At the r²SCAN level, Cu2SnP [Pmmn] shows a hyperbolic spectral bandwidth Δ(ħω) of 0.00 eV and an avg. Im ε_inter for λ from 800 to 2500 nm of 58. According to r²SCAN, Sr2Pd4AgSn3 [P-4m2] has a hyperbolic spectral bandwidth Δ(ħω) of 0.00 eV and an avg. Im ε_inter for λ from 800 to 2500 nm of 32. At the r2SCAN+rVV10 level, ordered In0.5Ga2.5As2 [R3m] shows a hyperbolic spectral bandwidth Δ(ħω) of 0.44 eV and an avg. Im ε_inter for λ from 800 to 2500 nm of 4.0. According to r²SCAN, ScZrZn4 [Immm] has a hyperbolic spectral bandwidth Δ(ħω) of 0.00 eV and an avg. Im ε_inter for λ from 800 to 2500 nm of 29. At the r²SCAN level, Sr2RhInN [P4/mmm] shows a hyperbolic spectral bandwidth Δ(ħω) of 0.00 eV and an avg. Im ε_inter for λ from 800 to 2500 nm of 25. According to r²SCAN, Y4CuGe8 [Pmm2] has a hyperbolic spectral bandwidth Δ(ħω) of 0.00 eV and an avg. Im ε_inter for λ from 800 to 2500 nm of 31. At the r²SCAN level, ThPd5Cu2 [I4/mmm] shows a hyperbolic spectral bandwidth Δ(ħω) of 0.00 eV and an avg. Im ε_inter for λ from 800 to 2500 nm of 36. According to r²SCAN, Ba2Au2Zn3 [C2/m] has a hyperbolic spectral bandwidth Δ(ħω) of 0.00 eV and an avg. Im ε_inter for λ from 800 to 2500 nm of 36. At the r²SCAN level, Mg6Pt2Au [Immm] shows a hyperbolic spectral bandwidth Δ(ħω) of 0.00 eV and an avg. Im ε_inter for λ from 800 to 2500 nm of 26. According to r²SCAN, PdPtAgB [R3m] has a hyperbolic spectral bandwidth Δ(ħω) of 0.00 eV and an avg. Im ε_inter for λ from 800 to 2500 nm of 26. At the r²SCAN level, BaMg4In2 [R-3m] shows a hyperbolic spectral bandwidth Δ(ħω) of 0.00 eV and an avg. Im ε_inter for λ from 800 to 2500 nm of 26. At the r²SCAN level, ZnGa12Al7 [R-3] shows a hyperbolic spectral bandwidth Δ(ħω) of 0.00 eV and an avg. Im ε_inter for λ from 800 to 2500 nm of 145. According to r²SCAN, Ni2PtZn4 [I4/mmm] has a hyperbolic spectral bandwidth Δ(ħω) of 0.00 eV and an avg. Im ε_inter for λ from 800 to 2500 nm of 34. At the r²SCAN level, SrNi2Ga9 [P6/mmm] shows a hyperbolic spectral bandwidth Δ(ħω) of 0.00 eV and an avg. Im ε_inter for λ from 800 to 2500 nm of 54. According to r²SCAN, Ag5Al2 [Immm] has a hyperbolic spectral bandwidth Δ(ħω) of 0.00 eV and an avg. Im ε_inter for λ from 800 to 2500 nm of 42. According to r²SCAN, Y2Ni2Pt [Immm] has a hyperbolic spectral bandwidth Δ(ħω) of 0.00 eV and an avg. Im ε_inter for λ from 800 to 2500 nm of 30. According to r²SCAN, Ta2Nb5Pd2 [P-1] has a hyperbolic spectral bandwidth Δ(ħω) of 0.00 eV and an avg. Im ε_inter for λ from 800 to 2500 nm of 71. According to r²SCAN, MoCrNi2 [I4/mmm] has a hyperbolic spectral bandwidth Δ(ħω) of 0.00 eV and an avg. Im ε_inter for λ from 800 to 2500 nm of 54. According to r²SCAN, SrMg2IrGa [P4/mmm] has a hyperbolic spectral bandwidth Δ(ħω) of 0.00 eV and an avg. Im ε_inter for λ from 800 to 2500 nm of 6.1. At the r²SCAN level, LaNi3CuZn [P2/m] shows a hyperbolic spectral bandwidth Δ(ħω) of 0.00 eV and an avg. Im ε_inter for λ from 800 to 2500 nm of 57. According to r²SCAN, Mg2NiAu4 [I4/mmm] has a hyperbolic spectral bandwidth Δ(ħω) of 0.00 eV and an avg. Im ε_inter for λ from 800 to 2500 nm of 55. At the r²SCAN level, Au8Ga2Sn [C2/m] shows a hyperbolic spectral bandwidth Δ(ħω) of 0.00 eV and an avg. Im ε_inter for λ from 800 to 2500 nm of 53. At the r²SCAN level, Sc5Zn2Bi [I4/mcm] shows a hyperbolic spectral bandwidth Δ(ħω) of 0.00 eV and an avg. Im ε_inter for λ from 800 to 2500 nm of 38. At the r²SCAN level, TmPdGa2 [Cmcm] shows a hyperbolic spectral bandwidth Δ(ħω) of 0.00 eV and an avg. Im ε_inter for λ from 800 to 2500 nm of 28.